Relaxed structures from a DFT study of Al(CH3)3 adsorbed on Al-terminated γ-TiAl(110) precovered with 19.0 Ti per nm²

They can include metastable forms and reference structures, such as a clean host or a free molecule. Learned potentials proposed many of the starting structures, and made any amorphous part.

A slab (Al49C3H9Ti62), relaxed in rev-vdW-DF2 with the first 48 atoms held:
123
Lattice="12.1905 0 0 -4.0635 11.2331 0 0 0 27.5" pbc="T T F"
Al 0 1.404 6
Al 4.064 1.404 6
Al 8.127 1.404 6
Al 0 4.212 6
Al 4.064 4.212 6
Al 8.127 4.212 6
Al 0 7.021 6
Al 4.064 7.021 6
Al 8.127 7.021 6
Al 0 9.829 6
Al 4.064 9.829 6
Al 8.127 9.829 6
Ti 2.032 0 7.404
Ti 6.095 0 7.404
Ti 10.159 0 7.404
Ti 2.032 2.808 7.404
Ti 6.095 2.808 7.404
Ti 10.159 2.808 7.404
Ti -2.032 5.617 7.404
Ti 2.032 5.617 7.404
Ti 6.095 5.617 7.404
Ti -2.032 8.425 7.404
Ti 2.032 8.425 7.404
Ti 6.095 8.425 7.404
Al 0 1.404 8.808
Al 4.064 1.404 8.808
Al 8.127 1.404 8.808
Al 0 4.212 8.808
Al 4.064 4.212 8.808
Al 8.127 4.212 8.808
Al 0 7.021 8.808
Al 4.064 7.021 8.808
Al 8.127 7.021 8.808
Al 0 9.829 8.808
Al 4.064 9.829 8.808
Al 8.127 9.829 8.808
Ti 2.032 0 10.212
Ti 6.095 0 10.212
Ti 10.159 0 10.212
Ti 2.032 2.808 10.212
Ti 6.095 2.808 10.212
Ti 10.159 2.808 10.212
Ti -2.032 5.617 10.212
Ti 2.032 5.617 10.212
Ti 6.095 5.617 10.212
Ti -2.032 8.425 10.212
Ti 2.032 8.425 10.212
Ti 6.095 8.425 10.212
Al 0.002 1.402 11.616
Al 4.068 1.421 11.617
Al 8.121 1.381 11.604
Al 0.009 4.208 11.611
Al 4.063 4.232 11.637
Al 8.121 4.214 11.59
Al 0.009 7.02 11.603
Al 4.06 7.018 11.633
Al 8.122 7.032 11.597
Al 0.011 9.834 11.607
Al 4.055 9.797 11.637
Al 8.123 9.835 11.611
Ti 10.156 5.607 12.921
Ti -2.02 8.464 12.935
Ti 2.044 0.047 12.985
Ti 2.019 2.827 13.023
Ti 6.12 2.82 12.959
Ti 10.147 2.773 12.951
Ti 2.031 5.622 13.037
Ti 6.104 5.648 13.014
Ti 2.021 8.389 13.037
Ti 6.094 8.409 13.029
Ti 2.025 11.209 12.981
Ti 6.09 11.198 12.991
Al 8.232 7.07 14.349
Al 8.106 1.335 14.401
Al 4.105 1.463 14.445
Al -0.075 4.138 14.428
Al 8.168 4.178 14.356
Al -0.1 7.029 14.376
Al -0.026 9.885 14.426
Al 8.177 9.912 14.43
Al -0.027 1.413 14.498
Al 4.086 4.243 14.462
Al 4.041 9.725 14.495
Al 4.067 6.984 15.328
Ti 10.037 2.736 15.746
Ti 6.207 2.827 15.75
Ti 10.13 5.586 15.709
Ti 2.105 0.132 15.817
Ti 1.716 5.565 15.812
Ti 6.454 5.662 15.801
Ti 1.744 8.381 15.841
Ti 6.383 8.448 15.817
Ti -2.033 8.553 15.75
Ti 2.034 11.184 15.789
Ti 6.028 11.166 15.788
Ti 2.042 2.86 15.976
Ti 8.108 1.332 17.221
Ti 4.306 4.603 17.151
Ti -0.283 7.033 17.244
Ti 8.413 7.059 17.244
Ti 3.979 9.399 17.235
Ti 4.394 1.545 17.289
Ti -0.276 4.198 17.277
Ti 8.192 4.172 17.253
Ti -0.084 9.954 17.3
Ti 8.237 9.992 17.287
Ti -0.494 1.427 17.356
Ti 2.615 6.722 17.893
Ti 5.438 7.037 17.86
Ti 1.994 1.254 18.26
Al 2.111 3.931 18.585
H -0.366 5.361 19.096
H 4.962 4.928 19.157
C 3.881 5.249 19.305
C 0.735 5.323 19.385
H 1.004 6.426 19.404
H 3.905 6.384 19.56
C 2.119 2.467 20.171
H 2.99 1.78 20.293
H 3.663 4.83 20.305
H 1.18 1.895 20.36
H 0.665 5.086 20.465
H 2.192 3.169 21.016

A slab (Al49C3H9Ti62), relaxed in rev-vdW-DF2 with the first 48 atoms held:
123
Lattice="12.1905 0 0 -4.0635 11.2331 0 0 0 27.5" pbc="T T F"
Al 0 1.404 6
Al 4.064 1.404 6
Al 8.127 1.404 6
Al 0 4.212 6
Al 4.064 4.212 6
Al 8.127 4.212 6
Al 0 7.021 6
Al 4.064 7.021 6
Al 8.127 7.021 6
Al 0 9.829 6
Al 4.064 9.829 6
Al 8.127 9.829 6
Ti 2.032 0 7.404
Ti 6.095 0 7.404
Ti 10.159 0 7.404
Ti 2.032 2.808 7.404
Ti 6.095 2.808 7.404
Ti 10.159 2.808 7.404
Ti -2.032 5.617 7.404
Ti 2.032 5.617 7.404
Ti 6.095 5.617 7.404
Ti -2.032 8.425 7.404
Ti 2.032 8.425 7.404
Ti 6.095 8.425 7.404
Al 0 1.404 8.808
Al 4.064 1.404 8.808
Al 8.127 1.404 8.808
Al 0 4.212 8.808
Al 4.064 4.212 8.808
Al 8.127 4.212 8.808
Al 0 7.021 8.808
Al 4.064 7.021 8.808
Al 8.127 7.021 8.808
Al 0 9.829 8.808
Al 4.064 9.829 8.808
Al 8.127 9.829 8.808
Ti 2.032 0 10.212
Ti 6.095 0 10.212
Ti 10.159 0 10.212
Ti 2.032 2.808 10.212
Ti 6.095 2.808 10.212
Ti 10.159 2.808 10.212
Ti -2.032 5.617 10.212
Ti 2.032 5.617 10.212
Ti 6.095 5.617 10.212
Ti -2.032 8.425 10.212
Ti 2.032 8.425 10.212
Ti 6.095 8.425 10.212
Al 0.004 1.396 11.619
Al 4.061 1.395 11.616
Al 8.124 1.391 11.604
Al -0.004 4.212 11.608
Al 4.065 4.215 11.605
Al 8.129 4.209 11.594
Al -0.006 7.029 11.616
Al 4.062 7.028 11.611
Al 8.135 7.033 11.601
Al -0.007 9.831 11.63
Al 4.058 9.824 11.62
Al 8.14 9.841 11.624
Ti 6.109 5.617 12.95
Ti 2.043 0.011 13.044
Ti 2.033 2.804 12.973
Ti 6.096 2.806 12.958
Ti 10.153 2.806 12.963
Ti 2.024 5.62 12.977
Ti 10.153 5.617 12.958
Ti 2.014 8.416 13.013
Ti 6.116 8.438 12.973
Ti -2.034 8.453 13.007
Ti 2.019 11.212 12.996
Ti 6.096 11.225 12.994
Al 8.117 1.381 14.406
Al 4.096 4.212 14.437
Al 8.128 4.213 14.384
Al 4.097 7.011 14.422
Al 8.144 7.058 14.41
Al -0.021 1.399 14.476
Al 4.089 1.386 14.482
Al -0.035 4.219 14.456
Al -0.042 7.038 14.463
Al 4.059 9.801 14.459
Al 8.141 9.877 14.529
Al -0.008 9.832 14.564
Ti 2.038 2.835 15.701
Ti 6.172 2.806 15.744
Ti 10.064 2.824 15.747
Ti 2.037 5.605 15.712
Ti 6.18 5.608 15.724
Ti 10.091 0.001 15.812
Ti 10.065 5.625 15.76
Ti 6.104 8.425 15.772
Ti 2.083 11.183 15.815
Ti 2.078 8.342 15.877
Ti -2.067 8.503 15.895
Ti 2.041 0.084 16.07
Ti 8.112 1.399 17.212
Ti 8.103 4.212 17.227
Ti 8.093 7.004 17.186
Ti -0.34 1.516 17.302
Ti 4.421 1.484 17.321
Ti 3.905 4.242 17.283
Ti 0.193 4.258 17.297
Ti -0.362 6.96 17.296
Ti 4.484 6.967 17.29
Ti 4.005 9.747 17.279
Ti 0.137 9.723 17.422
Ti 8.013 9.808 17.387
Ti 2.069 6.605 18.104
Ti 2.042 2.175 18.209
Al -2.014 10.757 18.807
H 0.166 8.85 19.349
H 8.173 8.758 19.31
C 8.43 9.819 19.586
H 7.471 10.392 19.573
C -0.412 9.749 19.717
H 0.333 10.441 20.148
C 2.036 1.156 20.19
H 1.13 1.812 20.248
H 2.937 1.82 20.246
H -0.969 9.31 20.562
H -3.474 9.753 20.645
H 2.042 0.591 21.133

A slab (Al49C3H9Ti62), relaxed in rev-vdW-DF2 with the first 48 atoms held:
123
Lattice="12.1905 0 0 -4.0635 11.2331 0 0 0 27.5" pbc="T T F"
Al 0 1.404 6
Al 4.064 1.404 6
Al 8.127 1.404 6
Al 0 4.212 6
Al 4.064 4.212 6
Al 8.127 4.212 6
Al 0 7.021 6
Al 4.064 7.021 6
Al 8.127 7.021 6
Al 0 9.829 6
Al 4.064 9.829 6
Al 8.127 9.829 6
Ti 2.032 0 7.404
Ti 6.095 0 7.404
Ti 10.159 0 7.404
Ti 2.032 2.808 7.404
Ti 6.095 2.808 7.404
Ti 10.159 2.808 7.404
Ti -2.032 5.617 7.404
Ti 2.032 5.617 7.404
Ti 6.095 5.617 7.404
Ti -2.032 8.425 7.404
Ti 2.032 8.425 7.404
Ti 6.095 8.425 7.404
Al 0 1.404 8.808
Al 4.064 1.404 8.808
Al 8.127 1.404 8.808
Al 0 4.212 8.808
Al 4.064 4.212 8.808
Al 8.127 4.212 8.808
Al 0 7.021 8.808
Al 4.064 7.021 8.808
Al 8.127 7.021 8.808
Al 0 9.829 8.808
Al 4.064 9.829 8.808
Al 8.127 9.829 8.808
Ti 2.032 0 10.212
Ti 6.095 0 10.212
Ti 10.159 0 10.212
Ti 2.032 2.808 10.212
Ti 6.095 2.808 10.212
Ti 10.159 2.808 10.212
Ti -2.032 5.617 10.212
Ti 2.032 5.617 10.212
Ti 6.095 5.617 10.212
Ti -2.032 8.425 10.212
Ti 2.032 8.425 10.212
Ti 6.095 8.425 10.212
Al -0.006 1.404 11.614
Al 4.069 1.418 11.603
Al 8.129 1.403 11.602
Al -0.006 4.206 11.616
Al 4.075 4.222 11.625
Al 8.123 4.224 11.617
Al -0.004 7.01 11.601
Al 4.073 7.02 11.629
Al 8.12 7.028 11.624
Al -0.004 9.835 11.592
Al 4.068 9.816 11.617
Al 8.124 9.829 11.625
Ti 6.098 0.002 12.944
Ti 2.038 0.022 12.98
Ti 2.038 2.809 12.989
Ti 6.12 2.832 12.983
Ti 10.135 2.797 12.979
Ti 2.033 5.602 12.987
Ti 6.104 5.643 13.031
Ti 10.149 5.606 12.979
Ti -2.03 8.439 12.962
Ti 2.018 8.42 12.956
Ti 6.087 11.206 12.989
Ti 6.1 8.433 13.051
Al 8.117 1.394 14.424
Al 4.109 1.458 14.409
Al -0.029 4.167 14.448
Al -0.019 6.973 14.384
Al -0.007 9.869 14.372
Al -0.02 1.395 14.451
Al 4.096 4.25 14.507
Al 8.132 4.254 14.484
Al 4.036 7.031 14.499
Al 8.165 7.044 14.487
Al 4.019 9.796 14.498
Al 8.172 9.838 14.516
Ti 6.051 0.007 15.706
Ti 2.044 2.808 15.743
Ti -1.905 8.447 15.741
Ti 1.868 8.407 15.709
Ti 6.073 11.192 15.74
Ti 2.128 0.062 15.81
Ti 10.087 2.769 15.808
Ti 6.176 2.875 15.811
Ti -1.982 5.577 15.797
Ti 1.953 5.558 15.791
Ti 6.127 5.723 15.934
Ti 6.121 8.458 15.96
Ti 8.189 1.192 17.242
Ti -0.016 7.007 17.235
Ti -0.03 9.898 17.238
Ti -0.348 1.217 17.311
Ti 4.5 1.438 17.306
Ti 0.046 4.03 17.272
Ti 3.997 4.19 17.302
Ti 8.134 4.262 17.314
Ti 3.577 7.043 17.309
Ti 8.569 7.053 17.313
Ti 3.48 9.807 17.372
Ti 8.548 9.852 17.38
Ti 2.11 1.694 18.067
Ti 6.039 7.262 18.299
Al 6.001 10.04 18.327
H 7.906 0.888 19.348
C 4.167 11.045 19.289
H -0.191 0.897 19.384
C 7.652 11.031 19.363
H -3.61 10.471 19.628
H 3.26 10.459 19.576
C 5.968 8.507 20.053
H 5.092 7.818 20.193
H 6.917 7.939 20.24
H 4.809 10.972 20.185
H 7.057 10.964 20.292
H 5.89 9.23 20.874

A slab (Al49C3H9Ti62), relaxed in rev-vdW-DF2 with the first 48 atoms held:
123
Lattice="12.1905 0 0 -4.0635 11.2331 0 0 0 27.5" pbc="T T F"
Al 0 1.404 6
Al 4.064 1.404 6
Al 8.127 1.404 6
Al 0 4.212 6
Al 4.064 4.212 6
Al 8.127 4.212 6
Al 0 7.021 6
Al 4.064 7.021 6
Al 8.127 7.021 6
Al 0 9.829 6
Al 4.064 9.829 6
Al 8.127 9.829 6
Ti 2.032 0 7.404
Ti 6.095 0 7.404
Ti 10.159 0 7.404
Ti 2.032 2.808 7.404
Ti 6.095 2.808 7.404
Ti 10.159 2.808 7.404
Ti -2.032 5.617 7.404
Ti 2.032 5.617 7.404
Ti 6.095 5.617 7.404
Ti -2.032 8.425 7.404
Ti 2.032 8.425 7.404
Ti 6.095 8.425 7.404
Al 0 1.404 8.808
Al 4.064 1.404 8.808
Al 8.127 1.404 8.808
Al 0 4.212 8.808
Al 4.064 4.212 8.808
Al 8.127 4.212 8.808
Al 0 7.021 8.808
Al 4.064 7.021 8.808
Al 8.127 7.021 8.808
Al 0 9.829 8.808
Al 4.064 9.829 8.808
Al 8.127 9.829 8.808
Ti 2.032 0 10.212
Ti 6.095 0 10.212
Ti 10.159 0 10.212
Ti 2.032 2.808 10.212
Ti 6.095 2.808 10.212
Ti 10.159 2.808 10.212
Ti -2.032 5.617 10.212
Ti 2.032 5.617 10.212
Ti 6.095 5.617 10.212
Ti -2.032 8.425 10.212
Ti 2.032 8.425 10.212
Ti 6.095 8.425 10.212
Al -0.002 1.397 11.616
Al 4.067 1.402 11.609
Al 8.127 1.394 11.605
Al -0.001 4.21 11.609
Al 4.066 4.215 11.612
Al 8.126 4.212 11.6
Al -0.002 7.023 11.61
Al 4.065 7.025 11.622
Al 8.127 7.029 11.603
Al 0.001 9.827 11.619
Al 4.063 9.818 11.622
Al 8.127 9.836 11.622
Ti 2.042 0.008 13.007
Ti 2.033 2.808 12.977
Ti 6.104 2.816 12.966
Ti 10.152 2.802 12.965
Ti 2.031 5.618 12.988
Ti 6.1 5.622 12.975
Ti 10.151 5.609 12.96
Ti -2.04 8.442 12.979
Ti 2.024 8.409 13.013
Ti 6.104 8.434 12.999
Ti 2.035 11.215 12.975
Ti 6.084 11.213 13.003
Al -0.026 1.387 14.449
Al 4.107 1.416 14.428
Al 8.12 1.378 14.419
Al 8.133 4.201 14.397
Al -0.048 7.009 14.422
Al 8.144 7.05 14.415
Al -0.037 4.197 14.458
Al 4.093 4.225 14.468
Al 4.089 7.028 14.504
Al 0.003 9.829 14.471
Al 4.046 9.786 14.497
Al 8.148 9.862 14.524
Ti 2.035 2.813 15.716
Ti 1.99 5.596 15.725
Ti 6.171 2.823 15.771
Ti 10.084 2.789 15.766
Ti 6.211 5.621 15.758
Ti 10.076 5.599 15.758
Ti -2.011 8.464 15.794
Ti 2.028 11.198 15.779
Ti 6.038 11.192 15.849
Ti 2.109 0.072 15.866
Ti 1.929 8.344 15.879
Ti 6.139 8.446 15.874
Ti 8.111 1.394 17.199
Ti 8.142 4.194 17.23
Ti 8.172 7.045 17.197
Ti -0.333 1.438 17.28
Ti 4.447 1.454 17.305
Ti 0.306 4.194 17.331
Ti 3.732 4.218 17.314
Ti -0.381 6.958 17.305
Ti 3.865 9.746 17.327
Ti 0.012 9.845 17.31
Ti 4.513 6.933 17.413
Ti 8.345 9.893 17.403
Ti 2.053 1.724 18.108
Ti 2.007 6.636 18.116
Al 6.035 8.885 18.634
H 3.676 10.668 19.208
H 5.021 6.231 19.349
H 8.765 8.942 19.411
H 8.069 10.607 19.463
C 5.735 7.065 19.598
C 7.811 9.514 19.564
C 4.569 10.084 19.581
H 6.705 6.545 19.72
H 5.2 10.866 20.038
H 4.15 9.473 20.399
H 5.41 7.37 20.61
H 7.57 9.377 20.628

A slab (Al49C3H9Ti62), relaxed in rev-vdW-DF2 with the first 48 atoms held:
123
Lattice="12.1905 0 0 -4.0635 11.2331 0 0 0 27.5" pbc="T T F"
Al 0 1.404 6
Al 4.064 1.404 6
Al 8.127 1.404 6
Al 0 4.212 6
Al 4.064 4.212 6
Al 8.127 4.212 6
Al 0 7.021 6
Al 4.064 7.021 6
Al 8.127 7.021 6
Al 0 9.829 6
Al 4.064 9.829 6
Al 8.127 9.829 6
Ti 2.032 0 7.404
Ti 6.095 0 7.404
Ti 10.159 0 7.404
Ti 2.032 2.808 7.404
Ti 6.095 2.808 7.404
Ti 10.159 2.808 7.404
Ti -2.032 5.617 7.404
Ti 2.032 5.617 7.404
Ti 6.095 5.617 7.404
Ti -2.032 8.425 7.404
Ti 2.032 8.425 7.404
Ti 6.095 8.425 7.404
Al 0 1.404 8.808
Al 4.064 1.404 8.808
Al 8.127 1.404 8.808
Al 0 4.212 8.808
Al 4.064 4.212 8.808
Al 8.127 4.212 8.808
Al 0 7.021 8.808
Al 4.064 7.021 8.808
Al 8.127 7.021 8.808
Al 0 9.829 8.808
Al 4.064 9.829 8.808
Al 8.127 9.829 8.808
Ti 2.032 0 10.212
Ti 6.095 0 10.212
Ti 10.159 0 10.212
Ti 2.032 2.808 10.212
Ti 6.095 2.808 10.212
Ti 10.159 2.808 10.212
Ti -2.032 5.617 10.212
Ti 2.032 5.617 10.212
Ti 6.095 5.617 10.212
Ti -2.032 8.425 10.212
Ti 2.032 8.425 10.212
Ti 6.095 8.425 10.212
Al -0.003 1.409 11.617
Al 4.065 1.407 11.612
Al 8.129 1.405 11.604
Al 0.001 4.209 11.624
Al 4.057 4.209 11.615
Al 8.131 4.215 11.606
Al -0.004 7.017 11.615
Al 4.06 7.02 11.609
Al 8.133 7.024 11.605
Al 0.003 9.829 11.614
Al 4.062 9.821 11.611
Al 8.128 9.837 11.612
Ti 2.041 0.013 12.982
Ti 10.141 0.002 12.982
Ti 2.029 2.805 13.013
Ti 6.1 2.812 12.97
Ti 10.151 2.816 12.984
Ti 2.026 5.608 13
Ti 6.095 5.617 12.959
Ti 10.158 5.608 12.988
Ti -2.033 8.437 12.978
Ti 2.02 8.413 12.995
Ti 6.105 8.434 12.975
Ti 2.045 11.224 12.973
Al 4.105 1.398 14.442
Al 8.126 1.406 14.441
Al 8.116 4.221 14.43
Al 4.081 7.033 14.424
Al 8.137 7.032 14.42
Al 4.067 9.799 14.447
Al -0.027 1.421 14.456
Al -0.008 4.201 14.531
Al 4.075 4.203 14.459
Al -0.031 7.005 14.454
Al 0.012 9.815 14.465
Al 8.123 9.853 14.453
Ti 2.041 0.019 15.742
Ti 6.105 5.641 15.744
Ti 6.103 2.822 15.768
Ti 10.076 2.837 15.841
Ti 2.067 5.611 15.791
Ti 10.094 5.597 15.835
Ti 2.009 8.365 15.831
Ti -2.06 8.459 15.796
Ti 6.132 8.459 15.781
Ti 2.088 11.172 15.767
Ti 6.047 11.232 15.808
Ti 2.077 2.789 15.856
Ti 8.102 7.065 17.196
Ti 4.534 1.397 17.315
Ti 8.193 1.393 17.344
Ti -0.244 1.475 17.313
Ti 3.964 4.233 17.299
Ti 7.943 4.318 17.261
Ti -0.326 6.982 17.31
Ti 4.438 7.009 17.293
Ti 3.964 9.731 17.258
Ti 0 9.887 17.27
Ti 8.255 9.956 17.265
Ti 0.23 4.215 17.391
Ti 2.193 1.103 18.084
Ti 2.04 6.861 18.132
Al 9.908 3.157 18.579
H 9.04 0.425 19.078
H 7.893 5.234 19.165
C 8.841 1.47 19.45
H 7.741 1.609 19.586
H 0.01 1.962 19.564
C -0.468 2.983 19.562
H 0.361 3.73 19.572
C 8.686 4.537 19.572
H 9.419 5.231 20.015
H 8.164 4.019 20.395
H 9.271 1.49 20.461
H -0.875 3.067 20.588
